Simulation summary

MS-B86bl run on MnCo2Sn intermetallic (Fm-3m, no. 225), Pt substitutional on Sn (Pt_Sn), substituted fraction x = 1/8 (remark: doubtful: it includes the strain energy of another functional's geometry) finished: substitution energy = 0.52 eV
hybrid DFT (HSE06) run on rubidium potassium palladium bromide RbKPdBr4 (Pmmm, no. 47), Na substitutional on Rb (Na_Rb), substituted fraction x = 1/8 finished: substitution energy = 0.77 eV
vdW-DF2 run on Sc3PdAg3O8 (C2/m), Cd substituting for Ag (site 2 of 2), 1 in 6 (remark: doubtful: it includes the strain energy of another functional's geometry) finished: substitution energy = -1.00 eV
hybrid DFT (HSE06) run on Mo3Co3Al2 intermetallic (R32, no. 155), Sn substitutional on Al (Sn_Al), substituted fraction x = 1/8 finished: substitution energy = 1.11 eV
DFT-LDA run on strontium ruthenium iridium silicide SrRuIrSi2 (I-4m2, no. 119), Mo substitutional on Ru (Mo_Ru), substituted fraction x = 1/5 (remark: doubtful: it includes the strain energy of another functional's geometry) finished: substitution energy = 1.47 eV
DFT (PBEsol) run on MgNb2Ir2 intermetallic (P4/mbm, no. 127), Ta substitutional on Nb (Ta_Nb), substituted fraction x = 1/12 finished: substitution energy = -0.06 eV
r2SCAN+rVV10 run on SbSeCl (R-3m, no. 166), Ge substitutional on Sb (Ge_Sb), substituted fraction x = 1/8 (remark: doubtful: it includes the strain energy of another functional's geometry) finished: substitution energy = 0.53 eV
r2SCAN+rVV10 run on W2NCl8 (P-1, no. 2), S substitutional on Cl (S_Cl) (site 4 of 4), substituted fraction x = 1/24 finished: substitution energy = 1.10 eV
DFT (r2SCAN) run on Ti4Cu2O (Fd-3m), Ge substituting for Cu, 1 in 8 finished: substitution energy = -0.84 eV
DFT (r2SCAN) run on Cd3Hg2Se2Te3 (Cm), Sb substituting for Te (next to 4 Cd), 1 in 9 finished: substitution energy = 1.69 eV
DFT (r2SCAN) run on half-Heusler TiPtGe (F-43m), V substituting for Ti, 1 in 8 (remark: doubtful: the run may have ended in a false, metastable or unconverged electronic or spin state) finished: substitution energy = 1.72 eV
DFT-LDA run on uranium rhenium boride UReB3 (P6_3/mmc, no. 194), Hf substitutional on U (Hf_U), substituted fraction x = 1/6 finished: substitution energy = -0.15 eV
DFT (PBEsol) run on ScAg5 intermetallic (P4/mmm, no. 123), Cu substitutional on Ag (Cu_Ag) (next to 10 Ag), substituted fraction x = 1/20 finished: substitution energy = 0.35 eV
optB88-vdW run on hafnium trisulfide (P2_1/m, no. 11), Nb substitutional on Hf (Nb_Hf), substituted fraction x = 1/12 (remark: doubtful: it includes the strain energy of another functional's geometry) finished: substitution energy = 1.87 eV
DFT (r2SCAN) run on Mg2NiCu3 intermetallic (R-3m, no. 166), Zn substitutional on Mg (Zn_Mg), substituted fraction x = 1/8 finished: substitution energy = 0.38 eV
DFT (PBEsol) run on RhCu2Al3 intermetallic (P4/mmm, no. 123), Pb substitutional on Al (Pb_Al) (next to 6 Al, 4 Cu and 4 Rh), substituted fraction x = 1/12 finished: substitution energy = 2.77 eV
DFT (r2SCAN) run on MgYAu2 intermetallic (Fm-3m, no. 225), Ni substitutional on Au (Ni_Au), substituted fraction x = 1/16 finished: substitution energy = 1.40 eV
hybrid DFT (HSE06) run on 211 MAX phase vanadium aluminum carbide, S substitutional on C (S_C), substituted fraction x = 1/8 finished: substitution energy = 1.66 eV
r2SCAN+D3(BJ) run on chalcopyrite silver indium telluride, Hf substitutional on Ag (Hf_Ag), substituted fraction x = 1/10 (remark: doubtful) finished: substitution energy = 1.36 eV
DFT (PBEsol) run on manganese gallium germanide MnGaGe (P4/nmm, no. 129), Pt substitutional on Ge (Pt_Ge), substituted fraction x = 1/8 finished: substitution energy = -0.60 eV
DFT (r2SCAN) run on HfZrCN (P3m1), Mo substituting for Hf (next to 6 C), 1 in 8 finished: substitution energy = 1.75 eV
DFT-LDA run on GeAs2Te4 (R-3m, no. 166), Sc substitutional on Te (Sc_Te) (3-fold site), substituted fraction x = 1/16 (remark: doubtful: it includes the strain energy of another functional's geometry) finished: substitution energy = -1.15 eV
hybrid DFT (HSE06) run on Hf4ZrCN4 (I4mm), S substituting for N (site 1 of 4), 1 in 20 (remark: doubtful: it includes the strain energy of another functional's geometry) finished: substitution energy = 2.50 eV
hybrid DFT (HSE06) run on rubidium strontium tin selenide Rb2SrSn2Se4 (C2/m, no. 12), I substitutional on Se (I_Se) (7-fold site), substituted fraction x = 1/12 finished: substitution energy = 0.67 eV